When a nitrogen dangling bond with three Ga neighbours plus an added F atom, near the interface of an Al2SiO5 on GaN(0001) stack (at a depth of 1.2 Å in GaN, measured from interface 2 between its N face (000-1) and Al2SiO5) is calculated with HSE06 (remark: one site in one model; the site was built around H, so may be tight; a lower structure may be missing; the passivant doesn't stay bonded at the defect; the defect moves or rebonds away from this site; its depth differs with its charge; not checked against measurements), the ΔE(passivation) with F2 molecules as the source or sink of atoms, for ε_F at midgap in GaN (negative values exothermic) is -2.57 eV and the energy of passivation by HF with release of 1/2 H2 (exothermic if negative), Fermi level at mid-gap of GaN is 0.33 eV.